Compound; Symmetry; System; Functional; Remark; Result
Au6InSn; Pmmm; -; rMS-RPBEl; -; density of states within about 0.4 eV of the Fermi level 0.337 states/eV per atom
SnGe5; P21/m; (001) plane strained biaxially by +1.5%; DFT (PBEsol); -; "density of states within about 0.4 eV of the Fermi level 0.077 states/eV per atom; energy relative to the unstrained cell 4.377 meV/atom; mean in-plane stress, positive in tension 1.966 GPa"
Zr15Ru; Pm-3m; -; DFT (PBEsol); -; density of states within about 0.4 eV of the Fermi level 1.418 states/eV per atom
Ti2MnFe; P4/mmm; ordered, space group P4/mmm, 33% unlike pairs; DFT (PBEsol); -; "density of states within about 0.4 eV of the Fermi level 0.789 states/eV per atom; spin polarisation near the Fermi level -27.38 %; largest spin moment on one atom 0.642 μB; magnetocrystalline anisotropy (positive for an easy axis) 0.014 meV/atom; magnetocrystalline anisotropy per volume (positive for an easy axis) 0.174 MJ/m³; orbital moment of the most magnetic element 0.014 μB"
Ni7Pd9; I4/mmm; -; DFT (PBEsol); doubtful; "density of states within about 0.4 eV of the Fermi level 1.500 states/eV per atom; spin polarisation near the Fermi level -53.52 %; largest spin moment on one atom 0.837 μB"
Ti6Nb3FeRu2; Cmmm; uniaxially strained by -1.5% along [100]; r2SCAN+SOC; -; density of states within about 0.4 eV of the Fermi level 0.793 states/eV per atom
Sr2Ni2SnSi3; Cm; uniaxially strained by -0.75% along [100]; r2SCAN meta-GGA; -; "density of states within about 0.4 eV of the Fermi level 0.415 states/eV per atom; energy relative to the unstrained cell 0.354 meV/atom; uniaxial stress, positive in tension -0.770 GPa"
Sn2Se3Te; P-6m2; cell parameters taken from Ti2Se3Te; SCAN+rVV10; -; density of states within about 0.4 eV of the Fermi level 0.437 states/eV per atom
Hf4Zr4Mo3WIr4; P-43m; (001) plane strained biaxially by +1.5%; r2SCAN+SOC; -; "density of states within about 0.4 eV of the Fermi level 0.769 states/eV per atom; energy relative to the unstrained cell 8.985 meV/atom; mean in-plane stress, positive in tension 5.322 GPa"
SrCaRh2O6; C2/m; -; DFT (PBEsol); -; "density of states within about 0.4 eV of the Fermi level 0.511 states/eV per atom; spin polarisation near the Fermi level -12.83 %; largest spin moment on one atom 0.431 μB"
TiMnFe2Ir2Al2; I-4; -; r2SCAN meta-GGA; doubtful: the cells may be in different spin or electronic states, so their differences needn't come from the stated change; "density of states within about 0.4 eV of the Fermi level 0.568 states/eV per atom; spin polarisation near the Fermi level -17.15 %"
TiPdGe; Pnma; at 10 GPa; DFT (PBEsol); -; density of states within about 0.4 eV of the Fermi level 0.424 states/eV per atom